First-principles data

| compound | system | theory | remark | energy of the transition state less that on the clean surface, both relative to the gas [eV] |
|---|---|---|---|---|
| Mo(N(CH₃)₂)4* → Mo(CH₃NCH₂)(N(CH₃)₂)3* + H* on Mo(321) with 10.8 NH nm⁻² preadsorbed | cell cross-section 1.67 nm^2 | optB88-vdW//rev-vdW-DF2 | the same calculation in rev-vdW-DF2 missed its lab check on clean surfaces' barriers; the clean surface was searched harder than the layer; it binds differently on the clean surface | 3.74 |
| the reaction Ru(CH2CHCHCH2)(PhEt)* → Ru(cyclo[C(CH2CH2)CHCHCHCHCH])(CH2CHCHCH2)* + H* on Ru(10-15) precovered with 11.8 H per nm² | 1.69 nm² cell, PhEt: ethylbenzene | rev-vdW-DF2 | this method missed its lab check on clean surfaces' barriers; it binds differently on the clean surface | 1.89 |
| decomposition of CH₃CH₂OH* to CH₂CH₂OH* + H* over Ir(111) in the presence of coadsorbed cyclopentadienyl (Cp) at 1.9 nm⁻² | cell cross-section 1.61 nm^2 | optB88-vdW//rev-vdW-DF2 | the same calculation in rev-vdW-DF2 missed its lab check on clean surfaces' barriers; the layer has a lower arrangement that the search missed; it binds differently on the clean surface; the clean surface's cell may differ in width | 0.28 |
| the reaction CH3CH2I* → CH2CH2I* + H* on Rh(111) precovered with 1.9 (Cp) per nm² | 1.57 nm² cell | r²SCAN+rVV10//rev-vdW-DF2 | the same calculation in rev-vdW-DF2 missed its lab check on clean surfaces' barriers; only an estimate, as no saddle converged; the slab's lower magnetic state isn't used; the clean surface's cell may differ in width; further bonds break past the saddle | 0.72 |